At the r²SCAN+D4 level, a sheet of Bi2Te3 in R3m (3 layers) shows a directionally averaged hole effective mass (harmonic mean) of 4.474 m_0.

According to HISS, Sr6Pt2Au in #162 has an electronic density of states near the Fermi level (within about 0.2 eV) of 0.450 states/eV per atom.

According to GGA-PBEsol, the (001) surface of NaHF2 in #58 (5.2 Å thin film) has a computed bandgap of 6.42 eV.

According to GGA-PBEsol, the neutral point defect v_B (6-fold site) in IrB3 in #187 (Ir-rich limit, 72-atom supercell) (remark: doubtful) has a defect formation enthalpy ΔH_f of 0.38 eV.

At the HSE06 hybrid DFT level, the point defect Te_S (next to 2 As) in As2S5 in #43 (10% Te-doped) (remark: doubtful) shows a relative change in volume per atom of 3.507 %.

At the r²SCAN+rVV10 level, the neutral point defect v_Al (site 1 of 2) in In3GaAl2P6 in #8 (36-atom supercell, referenced to the pure elements) shows a defect formation enthalpy ΔH_f of 4.35 eV.

At the HSE06 hybrid DFT level, the (010) surface of Sr3InAlSi2 in #44 (4.8 Å thin film) shows a computed bandgap of 0.00 eV.

According to GGA-PBEsol, the neutral point defect v_O (3-fold site) in RbO8 in #12 (36-site supercell) has a mean radial displacement of the defect's first coordination shell (positive outward) of 0.041 angstrom and a largest atomic shift in the host crystal of 0.395 angstrom.

According to BLYP, the (100) surface of Ta2Ni3 in P4/nmm (9.4 Å film) has an electronic density of states near the Fermi level (within about 0.2 eV) of 0.889 states/eV per atom.

According to r2SCAN meta-GGA, NiAl2O4 in #141 has a degree of spin polarisation around E_F of -100 % and a maximum spin magnetic moment on a single atom of 1.642 μ_B.

At the GGA-PBEsol level, the (100) surface of TiNiGe2 in #129 (11.0 Å thin film) shows a γ_surf of 1.84 J/m².

According to GGA-PBEsol, a (001) film of MoPt6Ni5 (about 11 Å thick ({110} on the underlying tetragonal axes)) has a net spin moment of 0.21 μB per atom.